Y3Al5Si (P-62m, No. 189), spin-orbit: if heavy by r²SCAN with the coupling to phonons -> linear specific heat coefficient γel (r2SCAN, incl. any SOC correction) 10.26 mJ/(mol K²)
SrRh2O4 (P2/c, No. 13) by r2SCAN -> shear modulus of elasticity 44 GPa, E-modulus 119 GPa
1T-HfSe2 (P-3m1) by r²SCAN+rVV10, without spin-orbit coupling, over all directions -> electron effective mass 0.52 m0
Rh3InBi2 (P6/mmm, No. 191) by rev-vdW-DF2 -> mass density 11.05 g/cm^3, energy above the convex hull of competing phases 126 meV/atom, N(EF) 0.45 per eV per atom
NiMnO2 (R-3m), temperature: 300 by Boltzmann equation in r²SCAN+U (remark: without scattering by spins) -> average lattice thermal conductivity at room temperature (r2SCAN+U) 18.3 W m⁻¹ K⁻¹, r2SCAN+U BTE phonon thermal conductivity κph in the direction of poorest heat conduction at room temperature 17.52 W m⁻¹ K⁻¹, κL,max/κL,min at room temperature from the r²SCAN+U phonon BTE 1.13
MoO3 (Amm2) by r²SCAN+rVV10 -> shear modulus of elasticity 51 GPa, E-modulus 133 GPa
Hf3C2O (C2/m, No. 12) by r2SCAN -> mass density 12.94 g/cm^3, energy above the convex hull of competing phases 46 meV/atom, E_coh 7.86 eV per atom, N(EF) 0.24 per eV per atom
ZnGa2GeP4 (I-42m, No. 121), temperature: 300 by r2SCAN -> largest principal value of the r2SCAN BTE lattice thermal conductivity tensor at room temperature 57.10 W m⁻¹ K⁻¹, isotropic average of the lattice thermal conductivity tensor at room temperature without isotopic disorder (phonon Boltzmann equation, r2SCAN meta-GGA) 61.08 W m⁻¹ K⁻¹, four-phonon scattering fraction for heat-carrying modes at room temperature from the Boltzmann transport equation with r2SCAN 9.8 %, r2SCAN BTE mean free path Λ50 at 50% thermal conductivity accumulation at room temperature 607.1 nm, phononic thermal conductivity κph parallel to the crystallographic a axis at room temperature from the BTE at the r2SCAN level 55.73 W m⁻¹ K⁻¹, κ_lat,b (300 K, BTE, r2SCAN) 55.73 W m⁻¹ K⁻¹